Nb2OsB2 (P4/mnc)
functional: DFT-PBE
formation energy: -0.62 eV per atom

HfRh2B2 (Cc)
functional: DFT (r2SCAN)
formation energy: -0.81 eV per atom

KSi3O5N (P21)
functional: DFT (r2SCAN)
formation energy: -2.57 eV per atom

WCoSi (Ama2)
functional: DFT (r2SCAN)
formation energy: -0.39 eV per atom

Sc2ZrOs2Cd (P4/mmm)
functional: DFT (r2SCAN)
formation energy: -0.53 eV per atom

TlSrBr3 (Pnma)
functional: DFT (r2SCAN)
formation energy: -1.85 eV per atom

BaSrV2O6 (Fm-3m)
functional: DFT (r2SCAN)
formation energy: -2.99 eV per atom

Re5Os3Pd4 (P3m1), spin polarisation off
functional: DFT (r2SCAN)
formation energy: -0.03 eV per atom

Ta5Al3B (P63/mcm)
functional: DFT-PBE
formation energy: -0.39 eV per atom

CsNbN2 (I-42d)
functional: DFT (r2SCAN)
formation energy: -1.01 eV per atom

KBC3N3 (P-31m)
functional: DFT (r2SCAN)
formation energy: -0.14 eV per atom

Ba4Fe4O9 (Cmm2)
functional: r2SCAN+U
formation energy: -2.27 eV per atom

SiH2Te (P21/c)
functional: r2SCAN+D4
formation energy: -0.02 eV per atom

L12 ScGa3
functional: DFT (r2SCAN)
formation energy: -0.51 eV per atom

Mn4OSe3 (P-4m2)
functional: r2SCAN+rVV10
formation energy: -1.13 eV per atom

YScAl2O6 (C2/c)
functional: DFT-PBE
formation energy: -3.29 eV per atom